First-principles data

At the HSE06 level, K₃Ca₂PaS₆ (C2/m, No. 12) shows a calculated band gap of 3.56 eV.
At the HSE06 level, LaMnFeGe2 (I-4m2) shows a calculated band gap of 0.00 eV.
At the HSE06 level, trivanadium heptoxide (V₃O₇) (I4/mmm, No. 139) shows a calculated band gap of 0.00 eV.
At the HSE06 level, W₃MoTe₂Se₂S₄ (P3m1, No. 156) shows a calculated band gap of 0.00 eV.
At the HSE06 level, Zr(C2O4)(OH)2 (C2/c) shows a calculated band gap of 5.07 eV.
At the HSE06 level, ordered Mg₀.₅Hg₀.₅Cl₂ (C2/m, No. 12) shows a calculated band gap of 3.69 eV.
At the HSE06 level, Rb2HfF6 (P-3m1) shows a calculated band gap of 9.54 eV.
According to HSE06, Na₂BiAuCl₆ (P1, No. 1) has a calculated band gap of 4.30 eV.